a cubic AgCl (111)/trigonal SnSe2 (0001) junction was studied in r²SCAN+rVV10 with HSE06 band edges, where its valence-band offset (AgCl minus SnSe2) equals 0.164 eV and its conduction-band offset (AgCl minus SnSe2) equals 1.25 eV.
Fm-3m Na2S(110) on P42/mnm SnO2(110), fit 3 was studied in r²SCAN+rVV10 with HSE06 band edges, where its valence-band offset (Na2S minus SnO2) equals 1.63 eV and its conduction-band offset (Na2S minus SnO2) equals 2.36 eV.
a cubic RbH (110)/cubic InP (110) junction, lattice match 2 was studied in r²SCAN+rVV10 with HSE06 band edges, where its valence-band offset (RbH minus InP) equals -1.58 eV and its conduction-band offset (RbH minus InP) equals 0.944 eV.
Within r²SCAN+rVV10 with HSE06 band edges, P4/nmm WO3(001) on Fm-3m NdN(100) (remark: 4f levels left out) is found to have a valence-band offset (WO3 minus NdN) of -2.32 eV and a conduction-band offset (WO3 minus NdN) of -1.15 eV.
R-3m Sr3V2O8(01-12) on Fd-3m Si(110) was studied in r²SCAN+rVV10 with HSE06 band edges, where its valence-band offset (Sr3V2O8 minus Si) equals -3.89 eV and its conduction-band offset (Sr3V2O8 minus Si) equals 0.229 eV.
a mullite-type Bi2Al4O9 (100)/tetragonal SnO2 (100) junction, lattice match 2 was studied in r²SCAN+rVV10 with HSE06 band edges, where its valence-band offset (Bi2Al4O9 minus SnO2) equals 2.33 eV and its conduction-band offset (Bi2Al4O9 minus SnO2) equals 3.33 eV.
a cubic BaS (100)/cubic MgS (100) junction was studied in r²SCAN+rVV10 with HSE06 band edges, where its valence-band offset (BaS minus MgS) equals 0.135 eV and its conduction-band offset (BaS minus MgS) equals -0.634 eV.
a rhombohedral KSmS2 (10-14)/tetragonal BaTiO3 (210) junction was studied in r²SCAN+rVV10 with HSE06 band edges (remark: 4f levels left out), where its valence-band offset (KSmS2 minus BaTiO3) equals 0.962 eV and its conduction-band offset (KSmS2 minus BaTiO3) equals 0.769 eV.
Within r²SCAN+rVV10 with HSE06 band edges, a tetragonal InGaSb2 (100) [zincblende (110)]/tetragonal CuGaS2 (110) junction is found to have a valence-band offset (InGaSb2 minus CuGaS2) of 1.05 eV and a conduction-band offset (InGaSb2 minus CuGaS2) of -1.02 eV.
a cubic NaBr (100)/antiperovskite Na3OCl (100) junction was studied in r²SCAN+rVV10 with HSE06 band edges, where its valence-band offset (NaBr minus Na3OCl) equals -1.03 eV and its conduction-band offset (NaBr minus Na3OCl) equals 0.645 eV.
Within r²SCAN+rVV10 with HSE06 band edges, a rhombohedral Ge4As2Te7 (0001)/cubic BaSnO3 (100) junction is found to have a valence-band offset (Ge4As2Te7 minus BaSnO3) of 1.82 eV and a conduction-band offset (Ge4As2Te7 minus BaSnO3) of -0.595 eV.
P4mm BaTiO3(110) on Pnma YScO3(001) was studied in r²SCAN+rVV10 with HSE06 band edges, where its valence-band offset (BaTiO3 minus YScO3) equals -0.420 eV and its conduction-band offset (BaTiO3 minus YScO3) equals -3.44 eV.
Within r²SCAN+rVV10 with HSE06 band edges, a tetragonal SrS2 (112)/orthorhombic SrBi2Ta2O9 (100) junction is found to have a valence-band offset (SrS2 minus SrBi2Ta2O9) of 2.95 eV and a conduction-band offset (SrS2 minus SrBi2Ta2O9) of 1.59 eV.
a trigonal Ge2Sb2Te5 (0001)/hexagonal MoS2 (0001) junction was studied in r²SCAN+rVV10 with HSE06 band edges, where its valence-band offset (Ge2Sb2Te5 minus MoS2) equals 0.944 eV and its conduction-band offset (Ge2Sb2Te5 minus MoS2) equals -0.170 eV.
a rhombohedral CuRhO2 (10-14)/cubic Si (110) junction, lattice match 2 was studied in r²SCAN+rVV10 with HSE06 band edges, where its valence-band offset (CuRhO2 minus Si) equals -0.853 eV and its conduction-band offset (CuRhO2 minus Si) equals 0.322 eV.
Within r²SCAN+rVV10 with HSE06 band edges, P-3m1 SrMg2As2(0001) on Immm CsS(010) is found to have a valence-band offset (SrMg2As2 minus CsS) of 0.506 eV and a conduction-band offset (SrMg2As2 minus CsS) of -0.339 eV.